First-principles data

crystal & space group & system & method & remark & result \\
\hline
Hf2ZrTiO8 & P-42m & V substituting for Ti, 1 in 4 & DFT (r2SCAN) & - & cell spin magnetic moment 1 Bohr magnetons; maximum local spin moment 0.825 Bohr magnetons \\
GaBiO$_{3}$ & R-3 & N-for-O substitution (N$_{O}$), 1 in 24 & DFT (PBEsol) & doubtful: it relaxed to a cell whose proportions differ from the given one's by over 8% & cell spin magnetic moment 1 Bohr magnetons; maximum local spin moment 0.631 Bohr magnetons \\
orthorhombic perovskite NbKO$_{3}$ & - & Si-for-O substitution (Si$_{O}$) (6-fold site), 1 in 18 & DFT (PBEsol) & - & cell spin magnetic moment 2 Bohr magnetons \\
InGa4As5 & Cm & neutral As vacancy (site 3 of 5), 30-atom cell & PBEsol+D3 & doubtful & cell spin magnetic moment 0.333 Bohr magnetons; maximum local spin moment 0.029 Bohr magnetons \\